Compound; Space group; Case; Functional; Computed band gap Eg [eV]; experiment
tetragonal AgHg2AlSe4; I-42m; -; hybrid DFT (HSE06); 1.0; -
chalcopyrite CuGaSe2; I-42d; -; DD-r2SCANH with spin-orbit coupling; 1.3; band gap = 1.68 eV (bulk)
rhombohedral Ba2Mg(BO3)2; R-3m; -; hybrid DFT (HSE06); 6.5; -
BaY2F8; C2/m; -; DD-r2SCANH with spin-orbit coupling; 12.5; -
monoclinic Ga2Ti7O6; C2/m; -; DFT (r2SCAN); 0.0; -
hexagonal U2Co3Si; P6_3/mmc; -; DFT (r2SCAN); 0.0; -
KYHgSe3; Cmcm; -; hybrid DFT (HSE06); 2.2; -
monoclinic CaY2BeO5; P2_1/c; -; DD-r2SCANH with spin-orbit coupling; 6.1; -
Sr6GeO8; Fm-3m; -; hybrid DFT (HSE06); 3.2; -
ZnBeTe2; P-4m2; -; G0W0 with spin-orbit coupling; 2.7; -
triclinic PtC2O4N3H8Cl2; P-1; -; r2SCAN+rVV10; 3.1; -
monoclinic Lu2Ge2O7; C2/m; start: r²SCAN; GW (G₀W₀@r2SCAN); 6.6; -
Cs3IrF7; P4/mbm; -; hybrid DFT (HSE06); 2.1; -